Bi₆NpO₁₂ in R-3 | Boltzmann equation in r²SCAN+rVV10 | share of the lattice thermal conductivity that is tunnelling between modes at 300 K by the Boltzmann equation in r2SCAN: 17.00 % | mean width of the phonons, as a share of their frequency, in r2SCAN at 300 K: 3.5 %
SSiTe in P2₁/c | Boltzmann equation in r²SCAN+D4 | share of the lattice thermal conductivity that is tunnelling between modes at 300 K by the Boltzmann equation in r2SCAN: 3.10 % | mean lattice thermal conductivity at 300 K by the Boltzmann equation in r2SCAN: 1.82 W/(m K) | mean width of the phonons, as a share of their frequency, in r2SCAN with dispersion forces at 300 K: 1.3 % | lattice thermal conductivity in its worst direction at 300 K by the Boltzmann equation in r2SCAN: 0.67 W/(m K) | ratio of the lattice thermal conductivity in r2SCAN with dispersion forces at 300 K in the best direction to that in the worst: 4.65
chalcopyrite GaLiTe₂ in I-42d | Boltzmann equation in r²SCAN | share of the lattice thermal conductivity that is tunnelling between modes at 300 K by the Boltzmann equation in r2SCAN: 1.00 % | ratio of the best direction's lattice thermal conductivity to the worst's at 300 K by the Boltzmann equation in r2SCAN: 1.41 | lattice thermal conductivity in its worst direction at 300 K by the Boltzmann equation in r2SCAN: 5.75 W/(m K) | mean width of the phonons, as a share of their frequency, at 300 K by the Boltzmann equation in r2SCAN: 1.10 % | mean lattice thermal conductivity in r2SCAN at 300 K: 6.5 W/(m K)
Ba₄O₃₆Si₁₂Sn₃Ti in P312 | Boltzmann equation in r²SCAN | share of the lattice thermal conductivity that is tunnelling between modes at 300 K by the Boltzmann equation in r2SCAN: 22.86 % | mean width of the phonons, as a share of their frequency, at 300 K by the Boltzmann equation in r2SCAN: 1.73 % | mean lattice thermal conductivity in r2SCAN at 300 K: 2.67 W/(m K)
InMgNO in Pca2₁ | Boltzmann equation in r²SCAN | share of the lattice thermal conductivity that is tunnelling between modes at 300 K by the Boltzmann equation in r2SCAN: 0.51 % | ratio of the best direction's lattice thermal conductivity to the worst's at 300 K by the Boltzmann equation in r2SCAN: 1.60 | lattice thermal conductivity in its worst direction at 300 K by the Boltzmann equation in r2SCAN: 21.45 W/(m K) | mean width of the phonons, as a share of their frequency, at 300 K by the Boltzmann equation in r2SCAN: 0.46 % | mean lattice thermal conductivity in r2SCAN at 300 K: 26.7 W/(m K)
Ca₃Li₄N₆Si₂ in C2/m | Boltzmann equation in r²SCAN | share of the lattice thermal conductivity that is tunnelling between modes at 300 K by the Boltzmann equation in r2SCAN: 11.00 % | ratio of the best direction's lattice thermal conductivity to the worst's at 300 K by the Boltzmann equation in r2SCAN: 1.32 | lattice thermal conductivity in its worst direction at 300 K by the Boltzmann equation in r2SCAN: 3.81 W/(m K) | mean width of the phonons, as a share of their frequency, at 300 K by the Boltzmann equation in r2SCAN: 2.20 % | mean lattice thermal conductivity in r2SCAN at 300 K: 4.32 W/(m K)
BaMg2(AsO4)2 in R-3 | Boltzmann equation in r²SCAN | share of the lattice thermal conductivity that is tunnelling between modes at 300 K by the Boltzmann equation in r2SCAN: 10.04 % | ratio of the best direction's lattice thermal conductivity to the worst's at 300 K by the Boltzmann equation in r2SCAN: 2.56 | lattice thermal conductivity in its worst direction at 300 K by the Boltzmann equation in r2SCAN: 1.66 W/(m K) | mean width of the phonons, as a share of their frequency, at 300 K by the Boltzmann equation in r2SCAN: 2.21 % | mean lattice thermal conductivity in r2SCAN at 300 K: 3.38 W/(m K)
Na₆OTe₂ in P-3m1 | Boltzmann equation in r²SCAN | share of the lattice thermal conductivity that is tunnelling between modes at 300 K by the Boltzmann equation in r2SCAN: 20.77 % | ratio of the best direction's lattice thermal conductivity to the worst's at 300 K by the Boltzmann equation in r2SCAN: 1.27 | lattice thermal conductivity in its worst direction at 300 K by the Boltzmann equation in r2SCAN: 0.93 W/(m K) | mean width of the phonons, as a share of their frequency, at 300 K by the Boltzmann equation in r2SCAN: 6.41 % | mean lattice thermal conductivity at 300 K by the Boltzmann equation in r2SCAN: 1.01 W/(m K) | mean lattice thermal conductivity in r2SCAN at 300 K in grains of 20 nm: 0.743 W/(m K)
Cu₂GeSe₄Sr in Ama2 | Boltzmann equation in r²SCAN | share of the lattice thermal conductivity that is tunnelling between modes at 300 K by the Boltzmann equation in r2SCAN: 15.00 % | ratio of the best direction's lattice thermal conductivity to the worst's at 300 K by the Boltzmann equation in r2SCAN: 1.48 | lattice thermal conductivity in its worst direction at 300 K by the Boltzmann equation in r2SCAN: 1.00 W/(m K) | mean width of the phonons, as a share of their frequency, at 300 K by the Boltzmann equation in r2SCAN: 4.40 % | mean lattice thermal conductivity in r2SCAN at 300 K: 1.31 W/(m K)
As₄BeSn₂Zn in I-42m | Boltzmann equation in r²SCAN+rVV10 | share of the lattice thermal conductivity that is tunnelling between modes at 300 K by the Boltzmann equation in r2SCAN: 0.46 % | ratio of the best direction's lattice thermal conductivity to the worst's at 300 K by the Boltzmann equation in r2SCAN: 1.24 | lattice thermal conductivity in its worst direction at 300 K by the Boltzmann equation in r2SCAN: 17.68 W/(m K) | mean width of the phonons, as a share of their frequency, at 300 K by the Boltzmann equation in r2SCAN: 0.50 % | mean lattice thermal conductivity in r2SCAN with dispersion forces at 300 K: 20.5 W/(m K)
Cd3BeTe4 in P-43m | Boltzmann equation in r²SCAN | share of the lattice thermal conductivity that is tunnelling between modes at 300 K by the Boltzmann equation in r2SCAN: 1.99 % | ratio of the best direction's lattice thermal conductivity to the worst's at 300 K by the Boltzmann equation in r2SCAN: 1.00 | lattice thermal conductivity in its worst direction at 300 K by the Boltzmann equation in r2SCAN: 4.71 W/(m K) | mean width of the phonons, as a share of their frequency, at 300 K by the Boltzmann equation in r2SCAN: 1.20 % | mean lattice thermal conductivity in r2SCAN at 300 K: 4.71 W/(m K)
O₉Rb₂Si₃Ti in P6₃/m | Boltzmann equation in r²SCAN | share of the lattice thermal conductivity that is tunnelling between modes at 300 K by the Boltzmann equation in r2SCAN: 21.12 % | ratio of the best direction's lattice thermal conductivity to the worst's at 300 K by the Boltzmann equation in r2SCAN: 1.41 | lattice thermal conductivity in r2SCAN at 300 K in the worst direction: 2.37 W/(m K) | mean width of the phonons, as a share of their frequency, at 300 K by the Boltzmann equation in r2SCAN: 2.36 % | mean lattice thermal conductivity at 300 K by the Boltzmann equation in r2SCAN: 2.69 W/(m K)
As₄Be₂GeSn in I-4 | Boltzmann equation in r²SCAN | share of the lattice thermal conductivity that is tunnelling between modes at 300 K by the Boltzmann equation in r2SCAN: 0.21 % | ratio of the best direction's lattice thermal conductivity to the worst's at 300 K by the Boltzmann equation in r2SCAN: 1.19 | lattice thermal conductivity in its worst direction at 300 K by the Boltzmann equation in r2SCAN: 26.80 W/(m K) | mean width of the phonons, as a share of their frequency, at 300 K by the Boltzmann equation in r2SCAN: 0.31 % | mean lattice thermal conductivity in r2SCAN at 300 K: 30.2 W/(m K)
Be₃O₄Sr in P-62c | Boltzmann equation in r²SCAN | share of the lattice thermal conductivity that is tunnelling between modes at 300 K by the Boltzmann equation in r2SCAN: 5.13 % | ratio of the lattice thermal conductivity in r2SCAN at 300 K in the best direction to that in the worst: 1.05 | lattice thermal conductivity in r2SCAN at 300 K in the worst direction: 9.04 W/(m K) | mean width of the phonons, as a share of their frequency, in r2SCAN at 300 K: 1.8 % | mean lattice thermal conductivity at 300 K by the Boltzmann equation in r2SCAN: 9.31 W/(m K)
γ-In₂Se₃ in P6₁ | Boltzmann equation in r²SCAN+rVV10 | share of the lattice thermal conductivity that is tunnelling between modes at 300 K by the Boltzmann equation in r2SCAN: 12.08 % | ratio of the best direction's lattice thermal conductivity to the worst's at 300 K by the Boltzmann equation in r2SCAN: 1.02 | lattice thermal conductivity in its worst direction at 300 K by the Boltzmann equation in r2SCAN: 1.26 W/(m K) | mean width of the phonons, as a share of their frequency, at 300 K by the Boltzmann equation in r2SCAN: 3.01 % | mean lattice thermal conductivity at 300 K by the Boltzmann equation in r2SCAN: 1.27 W/(m K) [measured: In2Se3 (α1, hexagonal): thermal conductivity 1.05 W/(m K) (300 K, lattice part)]
N₃VZn₂ in Cmc2₁ | Boltzmann equation in r²SCAN | share of the lattice thermal conductivity that is tunnelling between modes at 300 K by the Boltzmann equation in r2SCAN: 0.67 % | ratio of the best direction's lattice thermal conductivity to the worst's at 300 K by the Boltzmann equation in r2SCAN: 1.06 | lattice thermal conductivity in r2SCAN at 300 K in the worst direction: 26.9 W/(m K) | mean width of the phonons, as a share of their frequency, at 300 K by the Boltzmann equation in r2SCAN: 1.28 % | mean lattice thermal conductivity at 300 K by the Boltzmann equation in r2SCAN: 27.56 W/(m K)